Calculations on cubic AlPtMo6 (space group Pm-3, No. 200) (+2.25% [111] uniaxial strain) with EAM (force field) yield an E_strained − E_unstrained of 6.002 meV atom⁻¹ and an axial stress under uniaxial loading (tensile positive) of 5.340 GPa.
With PET-OMAD-S (machine-learned potential), we obtain for rhombohedral V3IrO6 (space group R3m, No. 160) a volume per atom of 20 Å³ per atom.
Calculations on monoclinic Co2PtSnO4 (space group C2/m, No. 12) ((001) plane strained biaxially by -0.8%) with PBE yield an electronic DOS in a window of about ±0.2 eV centered on the Fermi energy of 0.254 states/eV per atom.
With PET-OMat-S (machine-learned potential), we obtain for Fe2Co3Pt3 (space group P-4m2) a volume per atom of 13 Å³ per atom.
Calculations on rhombohedral Ga5In2As7 (space group R3m, No. 160) ((0001) plane strained biaxially by +1%) with PBE yield an E_strained − E_unstrained of 1.795 meV atom⁻¹ and a half-trace of the in-plane stress tensor (compression negative) of 1.196 GPa.
With PBEsol, we obtain for epsilon-CoSi (-4.5% biaxial (001) strain at constant perpendicular cell length) an E_strained − E_unstrained of 88.51 meV atom⁻¹ and a half-trace of the in-plane stress tensor (compression negative) of -33.47 GPa.
Calculations on a two-dimensional crystal of Bi3Sb3SeS2Te6 (under an in-plane biaxial strain of -1.6%) with PBEsol yield an E_strained − E_unstrained of 4.371 meV atom⁻¹ and an avg. in-plane σ2D (tension > 0) of -1.360 N/m.
With PET-OMat-S (machine-learned potential), we obtain for trigonal Pb6S5Se (space group P-3m1, No. 164) ((0001) plane strained biaxially by +2.4%) a volume per atom of 28 Å³ per atom.
With PET-OMat-S (machine-learned potential), we obtain for trigonal Sn2GeTe3 (space group P-3m1, No. 164) a volume per atom of 31 Å³ per atom.
With PBEsol, we obtain for monoclinic ordered Sn0.125Si0.875 (space group Cm, No. 8) (at the lattice parameters of Si7Ge) (remark: doubtful) an electronic DOS in a window of about ±0.2 eV centered on the Fermi energy of 0.044 states/eV per atom.
Calculations on trigonal ZnSn3S4 (space group P3m1, No. 156) with LDA yield an enthalpy of formation of -0.4 eV atom⁻¹.
Calculations on CoCu7In4 (space group P-3m1) with AM05 yield an enthalpy of formation of 0.1 eV atom⁻¹.
With HSE06, we obtain for a two-dimensional crystal of VTe2 a largest single-site spin moment (m_max) of 1.794 Bohr magnetons.
With PBE, we obtain for monoclinic ordered Sn0.125Si0.875C (space group Pm, No. 6) (remark: without LO-TO splitting) a top zone-centre optical mode of 896 cm-1.
Calculations on rhombohedral In4Se3 (space group R-3m, No. 166) with PW91 yield an electronic DOS in a window of about ±0.2 eV centered on the Fermi energy of 0.426 states/eV per atom.
With PBE, we obtain for a two-dimensional crystal of NbS2 an electronic DOS in a window of about ±0.2 eV centered on the Fermi energy of 0.886 states/eV per atom and an average two-dimensional elastic modulus E2D of 88.34 N/m.